Task: estimate the GGA-PBEsol result for RbCsSF6 (P3m1).
Answer: enthalpy of formation -2.2 eV/atom